Calculated properties

## Cl (space group #61)
r²SCAN+rVV10 results
remark: doubtful: it relaxed to a cell whose proportions differ from the given one's by over 8%
hole mass (harmonic mean over directions): 2.632 m_e

## FeSbSc (space group #186)
SevenNet-0 (machine-learned potential) results
remark: doubtful: it relaxed to a cell whose proportions differ from the given one's by over 8%
elastic constant C44: 37.14 GPa
Poisson's ratio (Hill average): 0.336
longitudinal speed of sound in a polycrystal: 4.371 km/s
transverse speed of sound in a polycrystal: 2.170 km/s
elastic Debye temperature: 274.0 K

## cubic F3Sc, -3% [110] uniaxial strain
HSE06 hybrid DFT results
theoretical band gap: 8.78 eV

## HgSn2Sr (space group #63)
PET-MAD-S 1.6 (machine-learned potential) results
formation energy: -0.39 eV/atom

## AgCuGa3Ni3 (space group #25), -1.5% isotropic strain within the (100) plane
PET-MAD-S 1.6 (machine-learned potential) results
volume: 12.8 Å³/atom

## Ni5AgSe (space group P4/mmm)
SevenNet-0 (machine-learned potential) results
elastic constant C44: 49.96 GPa
Poisson's ratio (Hill average): 0.366
longitudinal speed of sound in a polycrystal: 4.727 km/s
transverse speed of sound in a polycrystal: 2.174 km/s
elastic Debye temperature: 312.9 K

## MoNbReSe8W (space group #25)
rVV10 results
density of states within about 0.4 eV of the Fermi level: 0.476 states/eV per atom

## CoSiTa (space group #216)
DFT-LDA results
hole mass (harmonic mean over directions): 0.645 m_e
shear modulus (Hill average): 125.4 GPa
Young's modulus (Hill average): 318.4 GPa
energy relative to the Pnma structure: 72.63 meV/atom
Poisson's ratio (Hill average): 0.270

## CaNaSiTl (space group #216)
PET-OMat-S (machine-learned potential) results
lowest optical phonon at the zone centre (negative if imaginary): 33.42 cm⁻¹

## Fe3Mn2Ni (space group #12), at 9 GPa
PBEsol+SOC results
net magnetic moment: 0.08 μB/atom

## C5Si4Ta (space group #156)
HSE06 hybrid DFT results
remark: doubtful: it includes the strain energy of another functional's geometry
formation energy: -0.13 eV/atom

## Al4CoIr2 (space group #123)
r2SCAN meta-GGA results
density: 9.110 g/cm³
mean distance to the nearest neighbour: 2.534 Å
lattice constant a: 4.168 Å
lattice constant c: 5.783 Å
mean distance from the Ir site to its 8 nearest neighbours: 2.537 Å